Simulation summary

formula	space group	case	functional	result
cubic WNiAl2	Fm-3m	lattice fixed to that of NbNiAl2	PBE	average nearest-neighbour interatomic distance 2.669 angstrom; average W-site bond length (8 nearest neighbors) 2.669 angstrom
cubic ordered Mg0.5Cd0.5	Fd-3m	lattice fixed to that of LiCd	PBEsol	average nearest-neighbour interatomic distance 2.863 angstrom; average Mg-site bond length (8 nearest neighbors) 2.863 angstrom
alpha-sodium metaaluminate	-	lattice fixed to that of CuAlO2	PBE	average nearest-neighbour interatomic distance 1.909 angstrom; average Na-site bond length (2 nearest neighbors) 1.939 angstrom
GeSb2Se2Te2	R3m	+1.6% biaxial strain in the (0001) plane, other dimensions held	rev-vdW-DF2	average nearest-neighbour interatomic distance 2.899 angstrom; shortest Te–neighbor distance in the first coordination shell 2.840 angstrom; maximum first-shell bond length around tellurium 3.208 angstrom
LaAgTa2O7	I-4m2	-3% uniaxial strain along [110], other dimensions held	PBEsol	average nearest-neighbour interatomic distance 2.020 angstrom; shortest Ag–neighbor distance in the first coordination shell 2.271 angstrom; maximum first-shell bond length around silver 2.271 angstrom
cubic bismuth trioxide	Fd-3m	+1% biaxial strain in (111), no Poisson relaxation	r2SCAN+D3(BJ)	average nearest-neighbour interatomic distance 2.116 angstrom; shortest O–neighbor distance in the first coordination shell 2.115 angstrom; maximum first-shell bond length around oxygen 2.117 angstrom
orthorhombic ordered SnS0.5Se0.5	Amm2	lattice fixed to that of Pb2SSe	r2SCAN+rVV10	average nearest-neighbour interatomic distance 2.622 angstrom; average Sn-site bond length (5 nearest neighbors) 2.954 angstrom
SnReS4	-	sheet	r2SCAN	average nearest-neighbour interatomic distance 2.431 angstrom; height difference Δz between the highest and lowest atoms 3.126 angstrom; a-axis lattice constant 3.304 angstrom; unit cell dimension b 6.202 angstrom; average Sn-site bond length (6 nearest neighbors) 2.614 angstrom
NbSe2	P63/mmc	on the lattice of NbS2	PBE+D3(BJ)	average nearest-neighbour interatomic distance 2.548 angstrom; average Se-site bond length (3 nearest neighbors) 2.548 angstrom
monoclinic ordered ZrSi0.75Ge0.25	P2/m	lattice fixed to that of Ti4Si3Ge	PBE	average nearest-neighbour interatomic distance 2.624 angstrom; average Zr-site bond length (12 nearest neighbors) 2.789 angstrom
rhombohedral BFO	-	+3.6% biaxial strain in (0001), no Poisson relaxation	PBEsol	average nearest-neighbour interatomic distance 2.026 angstrom; shortest Fe–neighbor distance in the first coordination shell 1.961 angstrom; maximum first-shell bond length around iron 2.188 angstrom
hexagonal ZrVS4	P-6m2	+1% biaxial strain in (0001), no Poisson relaxation	PBE+D3(BJ)	average nearest-neighbour interatomic distance 2.477 angstrom; shortest Zr–neighbor distance in the first coordination shell 2.536 angstrom; maximum first-shell bond length around zirconium 2.536 angstrom
MoCrC2	P63/mmc	-3% biaxial strain in the (0001) plane, other dimensions held	PBEsol	average nearest-neighbour interatomic distance 2.035 angstrom; shortest Cr–neighbor distance in the first coordination shell 1.996 angstrom; maximum first-shell bond length around chromium 1.996 angstrom
Sc2InAl2N5	C2/m	+1% biaxial strain in the (010) plane, other dimensions held	PBEsol	average nearest-neighbour interatomic distance 2.114 angstrom; shortest Sc–neighbor distance in the first coordination shell 2.131 angstrom; maximum first-shell bond length around scandium 2.391 angstrom
AgScSTe	P1	on the lattice of AgInSTe	PBE	average nearest-neighbour interatomic distance 2.591 angstrom; average Sc-site bond length (4 nearest neighbors) 2.649 angstrom
Chevrel-phase LiMo6Se8	-	+3% [1-100] uniaxial strain, lateral dimensions fixed	PBEsol	average nearest-neighbour interatomic distance 2.528 angstrom; shortest Li–neighbor distance in the first coordination shell 2.521 angstrom; maximum first-shell bond length around lithium 2.521 angstrom
rhombohedral CuAlSSe	R3m	-2.25% biaxial strain in (11-20), no Poisson relaxation	PBE	average nearest-neighbour interatomic distance 2.266 angstrom; shortest Se–neighbor distance in the first coordination shell 2.464 angstrom; maximum first-shell bond length around selenium 2.479 angstrom
monoclinic MnPt2CoB2	Cm	lattice fixed to that of MnFe2CoB2	PBEsol	average nearest-neighbour interatomic distance 2.021 angstrom; average Pt-site bond length (15 nearest neighbors) 2.452 angstrom
tetragonal CoPtCuNi	P4mm	lattice fixed to that of CoPtPdNi	PBE	average nearest-neighbour interatomic distance 2.620 angstrom; average Cu-site bond length (12 nearest neighbors) 2.639 angstrom
AgSbO3	R-3	on the lattice of NaSbO3	PBEsol	average nearest-neighbour interatomic distance 2.059 angstrom; average Ag-site bond length (6 nearest neighbors) 2.451 angstrom
orthorhombic VNbO4	Cmmm	+3.6% biaxial strain in (001), no Poisson relaxation	PBEsol	average nearest-neighbour interatomic distance 2.005 angstrom; shortest Nb–neighbor distance in the first coordination shell 2.016 angstrom; maximum first-shell bond length around niobium 2.062 angstrom
monoclinic Pt3NiSi4	P21/m	[100]–[010] shear strain: +1.2%	PBEsol	average nearest-neighbour interatomic distance 2.363 angstrom; shortest Ni–neighbor distance in the first coordination shell 2.286 angstrom; maximum first-shell bond length around nickel 2.471 angstrom
orthorhombic ordered Ba0.5Sr0.5ZrO3	Amm2	+4.5% biaxial strain in (001), no Poisson relaxation	PBEsol	average nearest-neighbour interatomic distance 2.244 angstrom; shortest Zr–neighbor distance in the first coordination shell 2.094 angstrom; maximum first-shell bond length around zirconium 2.205 angstrom
tetragonal Re2Zn	I4/mmm	lattice fixed to that of Re2Al	PBEsol	average nearest-neighbour interatomic distance 2.595 angstrom; average Zn-site bond length (14 nearest neighbors) 2.830 angstrom